Relaxed structures from a DFT study of interstitial O near the interface of amorphous Al2O3 on β-Ga2O3(-201)

They can include metastable forms and reference structures, such as a clean host or a free molecule. Learned potentials proposed many of the starting structures, and made any amorphous part.

A periodic cell (Al48Ga60O163), relaxed in r2SCAN:
271
Lattice="10.5862 0 0 0.3246 10.5813 0 0 0 25.3893" pbc="T T T"
Al 0.444 9.973 0.04
Ga 5.947 8.713 0.138
Ga 3.661 6.681 0.222
Ga 7.813 0.173 0.43
Ga 9.864 2.278 0.361
Ga 1.673 4.253 0.48
O 3.364 4.878 0.831
O 5.431 6.964 0.784
O 7.591 9.101 1.041
O 0.966 2.689 1.11
O 0.384 5.54 1.087
O 4.75 9.972 1.115
O 9.578 0.493 1.192
O 6.196 4.045 1.175
O 8.375 6.159 1.171
O 6.639 1.456 1.279
O 3.869 1.933 1.252
O 2.596 7.714 1.29
O 10.476 8.514 1.316
O 1.837 10.451 1.325
O 8.795 3.408 1.413
Ga 6.442 5.903 2.021
Ga 4.332 3.778 2.095
Ga 2.068 1.613 2.245
Ga 8.679 8.041 2.189
Ga 3.204 9.29 2.175
Ga 1.029 7.202 2.253
Ga 5.063 0.804 2.426
Ga 7.261 2.912 2.496
Ga 9.371 4.962 2.486
Ga 10.834 10.123 2.641
O 4.933 5.322 3.131
O 2.756 3.224 3.167
O 7.111 7.372 3.153
O 3.312 0.394 3.305
O 5.499 2.534 3.345
O 9.888 6.726 3.265
O 7.664 4.645 3.371
O 2.067 6.039 3.428
O 4.281 8.195 3.42
O 1.483 8.841 3.412
O 0.624 1.085 3.499
O 9.251 9.455 3.46
O 6.449 10.262 3.515
O 8.322 1.773 3.603
O 10.516 3.938 3.571
Ga 3.778 6.503 3.961
Ga 5.981 8.541 4.019
Ga 1.654 4.368 4.075
Ga 7.788 0.109 4.16
Ga 10.005 2.274 4.155
Ga 9.761 6.872 5.138
Ga 3.203 0.511 5.164
Ga 5.388 2.636 5.205
Ga 7.57 4.756 5.22
Ga 1.389 8.944 5.255
O 4.906 0.946 5.723
O 9.276 5.195 5.732
O 0.861 7.265 5.738
O 3.079 9.419 5.75
O 7.086 3.068 5.759
O 4.232 3.831 5.938
O 1.503 4.476 5.937
O 6.414 5.95 5.943
O 3.673 6.593 5.864
O 8.612 8.045 5.946
O 5.868 8.697 5.9
O 7.694 0.25 6
O 2.072 1.706 5.964
O 9.881 2.381 6.002
O 10.8 10.158 5.978
Ga 4.864 5.365 6.943
Ga 4.11 8.335 6.942
Ga 0.515 1.122 6.985
Ga 8.117 2.012 7.023
Ga 2.694 3.237 6.975
Ga 10.302 4.127 6.992
Ga 1.912 6.216 6.956
Ga 7.06 7.472 6.957
Ga 9.241 9.577 6.983
Ga 6.265 10.468 6.979
O 2.538 7.763 7.945
O 9.331 0.76 8.005
O 6.561 1.423 8.014
O 0.937 2.882 7.993
O 8.746 3.553 8.017
O 3.124 5 7.982
O 0.363 5.642 7.996
O 5.288 7.1 7.971
O 7.469 9.208 7.986
O 4.729 9.872 7.979
O 1.56 0.047 8.206
O 3.742 2.172 8.205
O 5.906 4.297 8.21
O 8.093 6.398 8.206
O 10.283 8.505 8.201
Ga 3.255 0.488 8.758
Ga 5.421 2.624 8.8
Ga 7.589 4.737 8.807
Ga 9.789 6.83 8.772
Ga 1.394 8.943 8.755
Ga 5.19 7.208 9.839
Ga 7.362 9.328 9.848
Ga 9.216 0.877 9.865
Ga 0.821 3.002 9.853
Ga 3.019 5.099 9.853
O 0.335 1.315 10.396
O 2.524 3.421 10.407
O 4.706 5.539 10.438
O 6.882 7.642 10.407
O 9.057 9.769 10.399
O 3.149 0.609 10.62
O 8.057 2.077 10.632
O 10.238 4.191 10.614
O 1.851 6.293 10.61
O 9.687 6.947 10.632
O 4.014 8.404 10.575
O 1.273 9.056 10.61
O 6.207 10.536 10.611
O 5.322 2.736 10.665
O 7.493 4.843 10.676
Ga 1.371 0.239 11.62
Ga 0.293 5.718 11.639
Ga 2.476 7.823 11.615
Ga 10.105 8.694 11.64
Ga 4.65 9.94 11.6
Ga 6.507 1.489 11.658
Ga 3.565 2.365 11.676
Ga 8.697 3.608 11.663
Ga 5.731 4.477 11.73
Ga 7.915 6.579 11.684
O 2.017 1.76 12.642
O 8.546 8.121 12.627
O 2.896 9.566 12.636
O 10.725 10.239 12.608
O 4.772 1.133 12.734
O 4.159 3.91 12.679
O 9.154 5.374 12.741
O 6.356 6.019 12.704
O 0.731 7.467 12.71
O 7.549 0.397 12.826
O 9.757 2.522 12.815
O 6.961 3.231 12.769
O 1.332 4.636 12.826
O 5.674 8.848 12.783
O 3.477 6.792 12.905
Ga 7.362 9.295 13.335
Ga 9.247 0.85 13.363
Ga 0.856 2.962 13.376
Ga 5.168 7.214 13.438
Ga 2.992 5.106 13.454
Al 2.816 9.695 14.404
Al 4.724 1.151 14.546
Al 0.648 7.552 14.508
Al 6.959 3.27 14.588
Al 9.186 5.444 14.555
O 4.466 10.096 14.932
O 8.639 3.82 15.018
O 1.322 0.199 15.121
O 6.366 1.644 15.087
O 0.245 5.905 15.074
O 2.221 8.172 15.103
O 9.099 0.958 15.189
O 0.815 2.904 15.216
O 10.062 8.637 15.225
O 7.187 9.353 15.162
O 5.742 4.438 15.254
O 2.933 5.024 15.265
O 8.045 6.588 15.311
O 5.319 7.277 15.286
O 3.582 2.258 15.389
Al 6.447 6.026 15.924
Al 1.89 1.65 16.003
Al 7.3 0.321 16.096
Al 4.087 3.865 16.114
Al 5.537 8.935 16.147
Al 10.46 10.234 16.131
Al 9.773 2.767 16.185
Al 8.566 8.149 16.339
Al 1.378 5.134 16.443
Al 2.343 8.257 16.903
O 8.85 9.805 17.003
O 0.126 1.349 17.095
O 8.045 2.769 17.143
O 5.964 10.535 17.093
O 10.493 4.186 17.203
O 3.938 8.956 17.24
O 1.539 6.748 17.346
O 6.747 7.983 17.312
O 7.982 1.354 17.415
O 2.615 4.131 17.417
O 1.039 9.386 17.429
O 2.613 0.948 17.538
O 6.895 5.32 17.472
O 5.054 3.613 17.731
O 9.376 7.127 17.678
Al 4.086 0.044 17.927
Al 1.059 0.374 18.252
Al 6.863 3.649 18.275
Al 8.183 6.058 18.404
Al 3.727 4.187 18.74
Al 0.355 7.465 18.684
Al 10.182 4.186 18.936
Al 7.622 0.76 19.083
O 8.436 4.421 19.123
Al 6.603 8.358 19.056
O 6.525 2.133 19.291
O 10.75 5.793 19.578
O 2.068 7.962 19.635
O 4.342 0.503 19.669
O 4.112 5.626 19.675
O 7.472 6.942 19.744
O 4.898 8.431 19.692
O 7.479 9.734 19.705
O 1.098 0.208 19.939
O 0.393 2.937 19.895
O 10.262 8.62 19.923
O 9.073 0.75 19.984
O 3.405 3.012 20.028
Al 3.587 7.256 20.099
Al 5.071 2.166 20.335
Al 4.392 9.778 20.814
Al 10.503 1.321 20.92
Al 1.862 3.136 20.851
Al 1.192 9.144 20.866
Al 9.036 9.643 20.881
O 5.723 3.814 21.017
Al 0.306 5.885 21.324
Al 4.968 5.389 21.379
Al 7.961 6.563 21.407
O 1.624 4.709 21.723
O 4.068 6.961 21.791
O 2.887 9.493 21.774
O 9.219 5.311 21.865
O 8.62 8.097 21.948
O 10.578 10.277 21.942
O 5.335 1.55 22.008
O 1.545 1.859 21.965
O 0.885 7.389 22.019
O 6.38 6.304 22.083
O 5.522 9.385 22.098
O 7.783 0.035 22.329
O 9.479 2.262 22.266
Al 6.127 0.143 22.767
Al 5.573 3.221 22.803
O 4.262 4.512 22.838
Al 5.466 7.711 22.836
Al 8.877 3.794 22.911
Al 9.232 0.693 23.228
Al 2.606 4.795 23.219
O 7.177 3.753 23.51
Al 3.084 9.453 23.566
Al 1.713 1.75 23.691
Al 8.604 8.33 23.7
Al 0.957 7.42 23.753
O 6.894 8.008 24.007
O 3.037 0.573 24.114
O 2.035 3.43 24.18
O 2.164 6.18 24.241
O 4.249 8.203 24.197
O 9.846 7.083 24.258
O 1.509 8.998 24.276
O 0.216 1.061 24.376
O 5.256 2.471 24.435
O 9.742 4.187 24.422
O 9.389 9.769 24.415
O 6.178 10.546 24.519
O 8.241 1.705 24.693
Al 4.473 1.015 25.156
Al 6.817 2.918 25.164
Al 9.573 5.693 25.309

A periodic cell (Al48Ga60O163), relaxed in r2SCAN:
271
Lattice="10.5862 0 0 0.3246 10.5813 0 0 0 25.3893" pbc="T T T"
Al 0.436 9.962 0.028
Ga 5.944 8.706 0.124
Ga 3.659 6.678 0.217
Ga 7.807 0.169 0.415
Ga 9.858 2.273 0.352
Ga 1.677 4.25 0.456
O 3.367 4.872 0.818
O 5.431 6.958 0.777
O 7.588 9.095 1.026
O 0.971 2.683 1.085
O 0.385 5.533 1.07
O 4.747 9.969 1.103
O 9.571 0.487 1.179
O 3.87 1.93 1.237
O 6.198 4.034 1.15
O 8.373 6.153 1.166
O 6.63 1.45 1.261
O 2.591 7.711 1.282
O 10.472 8.509 1.309
O 1.832 10.445 1.314
O 8.81 3.404 1.419
Ga 6.446 5.9 2.014
Ga 4.33 3.774 2.088
Ga 2.064 1.612 2.234
Ga 8.676 8.041 2.182
Ga 3.2 9.288 2.169
Ga 1.028 7.199 2.25
Ga 5.061 0.802 2.416
Ga 7.262 2.909 2.477
Ga 9.374 4.958 2.485
Ga 10.831 10.123 2.632
O 4.934 5.319 3.12
O 7.11 7.372 3.147
O 2.755 3.221 3.158
O 3.309 0.394 3.297
O 5.499 2.534 3.335
O 9.89 6.724 3.261
O 7.66 4.644 3.363
O 2.07 6.036 3.424
O 4.281 8.193 3.413
O 1.48 8.841 3.407
O 0.619 1.087 3.487
O 9.247 9.456 3.452
O 6.447 10.261 3.507
O 8.319 1.772 3.595
O 10.52 3.937 3.571
Ga 3.782 6.5 3.96
Ga 5.98 8.54 4.017
Ga 1.658 4.365 4.077
Ga 7.785 0.109 4.158
Ga 10.001 2.274 4.152
Ga 9.765 6.874 5.138
Ga 3.203 0.514 5.16
Ga 5.389 2.64 5.199
Ga 7.571 4.759 5.215
Ga 1.39 8.948 5.253
O 4.907 0.948 5.716
O 9.278 5.196 5.73
O 0.865 7.267 5.737
O 3.081 9.42 5.744
O 7.088 3.07 5.754
O 4.236 3.834 5.943
O 1.509 4.48 5.94
O 6.419 5.952 5.947
O 3.68 6.594 5.865
O 8.616 8.045 5.95
O 5.872 8.697 5.899
O 7.694 0.252 5.999
O 2.075 1.71 5.967
O 9.88 2.385 6.001
O 10.8 10.161 5.979
Ga 4.115 8.336 6.941
Ga 0.514 1.127 6.987
Ga 8.116 2.019 7.024
Ga 2.697 3.242 6.983
Ga 10.302 4.132 6.995
Ga 4.871 5.367 6.953
Ga 1.917 6.219 6.959
Ga 7.066 7.473 6.965
Ga 9.242 9.58 6.987
Ga 6.268 10.473 6.979
O 2.544 7.765 7.946
O 9.328 0.767 8.007
O 6.56 1.431 8.013
O 0.936 2.89 7.998
O 8.747 3.559 8.023
O 3.13 5.008 7.994
O 0.367 5.647 8.002
O 5.296 7.104 7.981
O 7.472 9.213 7.989
O 4.729 9.877 7.973
O 1.559 0.049 8.202
O 3.748 2.18 8.212
O 5.914 4.302 8.22
O 8.098 6.401 8.22
O 10.287 8.506 8.205
Ga 3.255 0.493 8.752
Ga 5.426 2.631 8.814
Ga 7.595 4.74 8.831
Ga 9.794 6.833 8.785
Ga 1.399 8.945 8.756
Ga 9.21 0.896 9.869
Ga 0.807 3.021 9.861
Ga 3.028 5.115 9.87
Ga 5.209 7.205 9.854
Ga 7.37 9.344 9.855
O 0.335 1.324 10.393
O 2.516 3.435 10.409
O 6.897 7.659 10.426
O 9.07 9.777 10.4
O 4.715 5.544 10.463
O 3.144 0.607 10.61
O 8.055 2.099 10.645
O 10.234 4.209 10.641
O 1.86 6.302 10.649
O 9.699 6.959 10.649
O 4.038 8.402 10.6
O 1.292 9.051 10.611
O 6.209 10.557 10.599
O 5.324 2.754 10.679
O 7.494 4.863 10.699
Ga 1.391 0.242 11.604
Ga 2.49 7.833 11.64
Ga 10.121 8.692 11.637
Ga 4.67 9.953 11.598
Ga 6.506 1.514 11.676
Ga 3.563 2.385 11.665
Ga 8.679 3.63 11.71
Ga 0.293 5.73 11.673
Ga 7.92 6.593 11.709
Ga 5.742 4.486 11.788
O 2.026 1.764 12.636
O 2.914 9.57 12.645
O 10.761 10.226 12.602
O 4.752 1.136 12.7
O 4.144 3.923 12.694
O 6.357 6.052 12.727
O 8.574 8.124 12.664
O 7.57 0.378 12.775
O 9.776 2.516 12.794
O 6.969 3.266 12.833
O 9.151 5.39 12.773
O 0.723 7.491 12.761
O 5.702 8.884 12.817
O 1.332 4.655 12.859
O 3.485 6.816 12.947
Ga 9.261 0.842 13.291
Ga 0.864 2.968 13.364
Ga 7.395 9.304 13.366
Ga 2.995 5.127 13.483
Ga 5.18 7.25 13.462
Al 2.833 9.691 14.411
Al 4.715 1.168 14.5
Al 9.171 5.441 14.596
Al 0.596 7.601 14.569
Al 6.973 3.278 14.757
O 6.381 1.577 14.915
O 4.483 10.116 14.934
O 8.736 3.769 15.003
O 1.354 0.213 15.129
O 9.14 0.846 15.111
O 0.219 5.945 15.108
O 2.193 8.201 15.142
O 0.841 2.896 15.202
O 7.294 9.388 15.216
O 5.687 4.487 15.269
O 2.911 5.055 15.299
O 5.336 7.353 15.311
O 3.605 2.284 15.378
O 8.018 6.557 15.385
O 10.021 8.688 15.382
Al 7.368 0.478 16.002
Al 1.936 1.677 15.988
Al 6.392 6.044 15.955
Al 4.056 3.894 16.143
Al 10.55 10.3 16.127
Al 9.817 2.732 16.159
Al 5.573 9.014 16.16
Al 1.341 5.159 16.449
Al 8.49 8.267 16.431
O 7.196 3.046 16.743
Al 2.357 8.287 16.945
O 8.166 1.997 17.02
O 5.687 0.09 17.057
O 0.15 1.349 17.078
O 10.444 4.167 17.181
O 3.965 9.025 17.249
O 8.762 10.123 17.203
O 6.769 8.121 17.347
O 2.511 4.123 17.431
O 1.51 6.778 17.358
O 1.061 9.438 17.438
O 2.636 1.007 17.537
O 6.672 5.472 17.593
O 9.316 7.193 17.709
O 4.921 3.636 17.784
Al 4.124 0.119 17.896
Al 1.097 0.414 18.261
Al 6.701 3.688 18.32
Al 8.128 6.052 18.376
Al 0.321 7.454 18.696
Al 7.733 0.597 18.767
Al 3.601 4.173 18.774
Al 10.14 4.157 18.91
O 8.382 4.357 18.968
O 6.574 1.999 19.127
Al 6.583 8.333 19.109
O 4.348 0.472 19.647
O 10.687 5.773 19.559
O 2.045 7.961 19.63
O 4.019 5.607 19.699
O 4.876 8.38 19.718
O 7.48 9.711 19.693
O 7.47 6.913 19.76
O 1.112 0.219 19.94
O 9.076 0.736 19.86
O 0.373 2.928 19.879
O 10.248 8.625 19.914
O 3.385 2.962 20.039
Al 3.54 7.241 20.141
Al 5.14 2.102 20.238
Al 1.171 9.157 20.848
Al 8.997 9.658 20.846
Al 4.377 9.759 20.798
Al 10.455 1.315 20.875
Al 1.844 3.098 20.853
O 5.764 3.791 20.876
Al 4.966 5.354 21.325
Al 0.283 5.857 21.308
Al 7.95 6.553 21.417
O 1.603 4.687 21.701
O 9.196 5.283 21.839
O 4.049 6.918 21.817
O 2.874 9.47 21.762
O 5.364 1.533 21.942
O 8.61 8.088 21.941
O 10.547 10.284 21.902
O 1.504 1.839 21.968
O 0.867 7.359 22.002
O 6.361 6.273 22.071
O 5.505 9.366 22.089
O 9.447 2.247 22.229
O 7.777 0.026 22.309
Al 6.122 0.125 22.738
Al 5.575 3.174 22.737
O 4.254 4.431 22.736
Al 5.451 7.685 22.83
Al 8.859 3.774 22.891
Al 9.224 0.684 23.208
Al 2.617 4.781 23.178
O 7.155 3.732 23.463
Al 3.075 9.44 23.555
Al 1.703 1.742 23.684
Al 0.954 7.396 23.735
Al 8.598 8.32 23.69
O 6.887 7.988 23.994
O 3.027 0.559 24.101
O 2.042 3.426 24.159
O 2.176 6.162 24.216
O 9.841 7.069 24.248
O 4.241 8.195 24.194
O 1.496 8.982 24.257
O 0.203 1.053 24.361
O 5.242 2.447 24.388
O 9.718 4.175 24.404
O 9.382 9.762 24.399
O 6.172 10.533 24.495
O 8.231 1.706 24.68
Al 4.465 1 25.14
Al 6.791 2.906 25.129
Al 9.566 5.679 25.301

A periodic cell (Al48Ga60O163, charge +1, net moment 1 μB), relaxed in r2SCAN:
271
Lattice="10.5862 0 0 0.3246 10.5813 0 0 0 25.3893" pbc="T T T"
Al 0.454 9.928 0.044
Ga 5.96 8.675 0.141
Ga 3.668 6.661 0.238
Ga 7.815 0.14 0.432
Ga 9.871 2.248 0.36
Ga 1.682 4.234 0.484
O 3.374 4.858 0.826
O 5.438 6.94 0.795
O 7.605 9.064 1.03
O 0.98 2.656 1.088
O 0.393 5.514 1.087
O 4.764 9.956 1.107
O 9.583 0.463 1.177
O 3.879 1.911 1.247
O 6.196 4.02 1.169
O 8.382 6.131 1.171
O 6.647 1.437 1.26
O 2.6 7.7 1.289
O 10.483 8.491 1.31
O 1.844 10.428 1.32
O 8.795 3.386 1.398
Ga 6.451 5.883 2.032
Ga 4.34 3.763 2.094
Ga 2.076 1.598 2.244
Ga 8.688 8.022 2.196
Ga 3.208 9.277 2.179
Ga 1.036 7.191 2.259
Ga 5.062 0.795 2.436
Ga 7.265 2.9 2.493
Ga 9.374 4.949 2.491
Ga 10.84 10.113 2.64
O 4.936 5.308 3.135
O 2.756 3.215 3.158
O 7.118 7.36 3.159
O 3.314 0.384 3.304
O 5.503 2.524 3.339
O 9.892 6.719 3.264
O 7.664 4.637 3.363
O 2.073 6.031 3.427
O 4.288 8.188 3.416
O 1.487 8.834 3.412
O 0.626 1.077 3.491
O 9.255 9.447 3.455
O 6.458 10.252 3.504
O 8.328 1.763 3.593
O 10.522 3.925 3.562
Ga 3.783 6.497 3.963
Ga 5.986 8.535 4.02
Ga 1.657 4.36 4.075
Ga 7.793 0.102 4.16
Ga 10.008 2.265 4.154
Ga 9.757 6.891 5.138
Ga 3.197 0.528 5.164
Ga 5.38 2.655 5.2
Ga 7.562 4.777 5.214
Ga 1.385 8.961 5.255
O 4.9 0.964 5.716
O 7.079 3.087 5.748
O 9.27 5.212 5.724
O 0.854 7.284 5.741
O 3.072 9.438 5.752
O 4.224 3.853 5.934
O 1.495 4.495 5.934
O 6.411 5.975 5.939
O 3.669 6.614 5.865
O 8.61 8.067 5.944
O 5.866 8.718 5.899
O 7.69 0.268 5.996
O 2.064 1.727 5.959
O 9.874 2.399 5.997
O 10.795 10.178 5.974
Ga 4.856 5.392 6.938
Ga 4.106 8.359 6.941
Ga 0.508 1.145 6.98
Ga 8.111 2.037 7.011
Ga 2.683 3.263 6.971
Ga 10.294 4.152 6.985
Ga 1.906 6.241 6.954
Ga 7.057 7.499 6.955
Ga 9.239 9.598 6.982
Ga 6.261 10.491 6.973
O 9.324 0.787 7.996
O 6.554 1.453 8.006
O 0.925 2.909 7.989
O 8.737 3.58 8.012
O 3.114 5.032 7.98
O 0.357 5.668 8.002
O 5.286 7.134 7.971
O 2.536 7.786 7.955
O 7.468 9.24 7.985
O 4.723 9.899 7.98
O 1.546 0.075 8.21
O 3.729 2.203 8.201
O 5.897 4.333 8.202
O 8.09 6.436 8.209
O 10.278 8.537 8.215
Ga 3.244 0.517 8.748
Ga 5.41 2.658 8.779
Ga 7.582 4.773 8.792
Ga 9.786 6.86 8.779
Ga 1.393 8.969 8.763
Ga 9.21 0.926 9.846
Ga 0.798 3.058 9.845
Ga 2.992 5.167 9.845
Ga 5.182 7.267 9.834
Ga 7.361 9.38 9.842
O 0.316 1.374 10.408
O 2.498 3.486 10.399
O 4.681 5.603 10.432
O 6.869 7.705 10.42
O 9.049 9.828 10.415
O 5.875 0.006 10.6
O 3.127 0.654 10.611
O 8.054 2.127 10.624
O 5.302 2.791 10.644
O 10.224 4.26 10.61
O 1.838 6.356 10.644
O 9.678 7.01 10.645
O 4.013 8.456 10.599
O 1.274 9.105 10.624
O 7.478 4.911 10.66
Ga 1.377 0.293 11.612
Ga 6.49 1.549 11.622
Ga 3.538 2.431 11.644
Ga 8.676 3.681 11.634
Ga 2.469 7.887 11.643
Ga 10.101 8.744 11.642
Ga 4.648 9.999 11.596
Ga 5.709 4.546 11.698
Ga 0.273 5.78 11.658
Ga 7.902 6.649 11.689
O 1.999 1.824 12.638
O 10.737 10.287 12.618
O 4.733 1.183 12.687
O 6.942 3.312 12.721
O 4.139 3.969 12.664
O 9.132 5.442 12.748
O 6.34 6.084 12.698
O 8.54 8.192 12.653
O 2.902 9.631 12.669
O 7.526 0.473 12.829
O 9.729 2.614 12.815
O 1.306 4.704 12.843
O 0.703 7.548 12.764
O 5.666 8.936 12.825
O 3.468 6.866 12.936
Ga 9.245 0.922 13.26
Ga 0.837 3.026 13.379
Ga 2.976 5.171 13.44
Ga 5.167 7.284 13.442
Ga 7.359 9.366 13.367
Al 2.83 9.754 14.436
Al 4.663 1.246 14.473
Al 6.901 3.404 14.517
Al 9.15 5.532 14.563
Al 0.591 7.652 14.569
O 6.293 1.764 14.956
O 8.567 3.91 15.039
O 4.48 10.203 15
O 1.33 0.272 15.143
O 9.143 0.99 15.114
O 0.198 5.993 15.109
O 2.187 8.256 15.15
O 0.75 2.959 15.217
O 5.683 4.557 15.175
O 7.226 9.544 15.211
O 3.533 2.34 15.332
O 2.887 5.092 15.256
O 8.03 6.719 15.296
O 5.342 7.395 15.294
O 10.02 8.768 15.369
Al 7.462 0.707 15.893
Al 6.45 6.095 15.892
Al 1.876 1.759 16.002
Al 4.065 3.938 16.055
Al 10.569 10.365 16.113
Al 9.649 2.786 16.192
Al 5.583 9.051 16.158
Al 1.345 5.166 16.433
Al 8.489 8.309 16.404
O 7.899 2.294 16.926
Al 2.344 8.312 16.95
O 0.119 1.389 17.097
O 8.676 10.168 17.121
O 10.454 4.187 17.202
O 5.728 0.084 17.276
O 6.747 8.071 17.325
O 3.957 9.052 17.261
O 2.599 4.156 17.404
O 6.953 5.265 17.36
O 1.506 6.793 17.353
O 1.058 9.478 17.445
O 2.624 1.057 17.548
O 5.063 3.6 17.603
O 9.314 7.205 17.7
Al 4.064 0.117 17.962
Al 6.935 3.427 18.017
Al 1.095 0.452 18.268
Al 8.229 5.933 18.35
Al 7.214 0.401 18.463
Al 3.777 4.134 18.682
Al 0.315 7.425 18.694
Al 10.191 4.076 18.939
O 8.794 1.289 19.041
O 8.434 4.233 18.972
O 6.438 1.956 19.083
Al 6.59 8.214 19.103
O 10.665 5.745 19.568
O 2.054 7.906 19.649
O 4.309 0.429 19.708
O 4.13 5.558 19.662
O 7.482 6.786 19.719
O 4.895 8.323 19.716
O 7.509 9.628 19.665
O 0.468 2.882 19.925
O 10.247 8.618 19.92
O 1.104 0.19 19.95
O 3.47 2.959 19.977
Al 3.566 7.167 20.125
O 9.169 0.717 20.163
Al 5.144 2.097 20.306
Al 1.964 3.132 20.846
Al 4.389 9.688 20.824
Al 1.189 9.087 20.878
Al 8.96 9.502 20.912
O 5.791 3.72 20.996
Al 0.125 1.306 21.082
Al 4.992 5.291 21.348
Al 0.3 5.825 21.318
Al 7.953 6.449 21.402
O 1.657 4.692 21.7
O 9.223 5.219 21.849
O 4.055 6.859 21.808
O 2.883 9.43 21.784
O 8.598 7.997 21.948
O 10.601 10.241 21.942
O 5.382 1.474 21.985
O 1.653 1.856 21.995
O 0.855 7.346 22.007
O 6.372 6.229 22.077
O 5.54 9.302 22.09
O 9.537 2.202 22.281
O 8.127 10.541 22.295
Al 6.141 0.067 22.756
Al 5.6 3.136 22.787
O 4.265 4.399 22.78
Al 5.461 7.631 22.845
Al 8.893 3.727 22.928
Al 9.239 0.629 23.246
Al 2.637 4.772 23.212
O 7.194 3.694 23.505
Al 3.087 9.407 23.582
Al 1.758 1.726 23.746
Al 0.96 7.373 23.748
Al 8.602 8.252 23.718
O 6.894 7.938 24.007
O 3.061 0.523 24.125
O 2.049 3.418 24.183
O 2.18 6.151 24.227
O 9.851 7.018 24.249
O 4.253 8.156 24.196
O 1.508 8.951 24.27
O 0.241 1.013 24.365
O 5.271 2.409 24.422
O 9.761 4.136 24.424
O 9.397 9.707 24.397
O 6.205 10.488 24.508
O 8.256 1.65 24.669
Al 4.5 0.959 25.171
Al 6.818 2.874 25.171
Al 9.578 5.64 25.319
